{"compound": "ZnPdZr₆", "space_group": "Pm3̄, no. 200", "method": "r²SCAN", "E_form [eV atom⁻¹]": -0.20}
{"compound": "WMg₂O₅", "space_group": "Cmcm, no. 63", "method": "r²SCAN", "mass density [g/cc]": 5.42, "E_hull (compound itself excluded from the hull) [meV per atom]": 74, "atomization energy per atom [eV atom⁻¹]": 5.86, "measured": "WMg2O5 (monoclinic): density = 5.6 g/cm³"}